First-principles data

[r²SCAN] substitutional Ni on a Ru site at the metastable RuAl(110)/O-terminated α-quartz SiO2(0001) coincidence interface, solute at the most open of the Ru sites, 1.26 nm² of interface per solute, matching 10:6 surface unit cells, rotated 0°, SiO2 at 1.1% and -1% strain (remark: not checked against measurements; an idealized interface, with no sites tried inside the SiO2; the partner has distorted; the clean interface may be only metastable; the host has moments that may be an artifact; the interface was relaxed in a higher electronic state): ΔE_seg from a substitutional site in bulk RuAl (negative = attractive) = -0.45 eV
[r²SCAN] Sn→Ru substitution (Sn in place of Ru) at the Σ3 (112)[1-10] symmetric tilt GB in CsCl-structure RuAl, solute on the most highly compressed Ru site, 0.87 nm² of boundary per solute atom (remark: not checked against measurements; the host has moments that may be an artifact): ΔE_seg from a substitutional site in bulk RuAl (negative = attractive) = 0.53 eV